With r²SCAN+rVV10, we obtain for a single Mn adatom on graphene a distance to the nearest C atom (at the easiest hop's saddle) of 2.30 Å, a height above the clean surface's outermost atom (at the easiest hop's saddle) of 2.16 Å, a Bader charge (at the easiest hop's saddle) of 0.64 e and a magnitude of its Hirshfeld spin moment (at the easiest hop's saddle) of 5.50 μB.